Simulation summary

Formula & Symmetry & System & Functional & Result \\
\hline
TaGe$_2$ & P3$_2$12 & neutral interstitial hydrogen (H$_{i}$), 27-atom cell & DFT (LDA) & density of states within about 0.4 eV of the Fermi level 0.315 states/eV per atom \\
CuPt-type GaAs$_{0.5}$Sb$_{0.5}$ & - & (11$\bar{2}$0) facet, 6.3 Å film & DFT (PBE) & ionization potential 4.72 eV \\